{"formula": "substrate-free Hf0.5Zr0.5O2 film with a thickness of 8 cation layers, cut parallel to the (101) plane of the polar Pca21 crystal", "case": "c-axis polarization, plane-by-plane Hf/Zr alternation, 1 extra F⁻ on the + surface and as many F in place of O on the − surface per 37 Å² cell", "xc": "r2SCAN+rVV10", "remark": "not checked against measurements", "mid-film polar off-centering as a proportion of bulk, measured along the bulk off-centering direction [%]": 110, "mid-film cation–anion polar displacement (in-plane magnitude) [Å]": 0.221, "polar displacement Δz (cation minus anion) in the central layers of the slab, toward the positive surface [Å]": 0.227}
{"formula": "a free-standing (111) film of 5 cation layers cut from polar orthorhombic (Pca21) ZrO2", "case": "polar axis c, with 3 HCl taken up on each face per 46 Å² cell", "xc": "r2SCAN+rVV10", "remark": "not checked against measurements; it may have no barrier to the lower form; only metastable", "mid-film polar off-centering as a proportion of bulk, measured along the bulk off-centering direction [%]": 74, "mid-film cation–anion polar displacement (in-plane magnitude) [Å]": 0.212, "polar displacement Δz (cation minus anion) in the central layers of the slab, toward the positive surface [Å]": 0.069}